First-principles data

GFN1-xTB (tight binding) run on Ga3SbN4 (Amm2) (remark: doubtful: it relaxed to a cell whose proportions differ from the given one's by over 8%) finished: shear modulus (Hill average) = 39.01 GPa, Young's modulus (Hill average) = 102.9 GPa, Poisson's ratio (Hill average) = 0.319, longitudinal speed of sound in a polycrystal = 4.922 km/s, transverse speed of sound in a polycrystal = 2.538 km/s, elastic Debye temperature = 357.4 K